According to r2SCAN+rVV10, TiO$_2$:Sr,Ta (rutile, 1 Sr_Ti + 2 Ta_Ti in 16 f.u.) (minimum-energy configuration among those examined, symmetry P1, at zero applied stress) (remark: not checked against measurements; the rutile cell can't hold a distortion that may lower it) has an effective coordination number of Ti of 5.6, a largest displacement of Ti from its ideal site of 0.18 Å, a mean bond length of Ta of 1.980 Å, a shortest bond of Ta of 1.903 Å, an effective coordination number of Ta of 5.9 and a largest displacement of Ta from its ideal site of 0.09 Å.